LAK run on WPd12In3 in P4/mmm finished: density of states N(E) averaged over approximately E_F ± 0.4 eV = 0.432 states/eV per atom
DFT-r2SCAN run on PdYAs in P31m, Ge_As defect (next to 3 Pd and 6 Y), 1 in every 9 substituted (remark: doubtful) finished: substitutional energy = 0.84 eV